DFT results

## intermetallic Ag$_5$Al$_3$, (100) surface slab, film thickness ca. 9 Å, Miller indices {103} in the underlying tetragonal lattice, Au substitution at the outermost Ag positions
HSE12 results
work function: 4.54 eV

## orthorhombic intermetallic TaRu$_3$Co$_2$Al$_4$ (Amm2, #38), (010) surface, 8.4 Å thick layer
HSE results
remark: doubtful
work function: 4.62 eV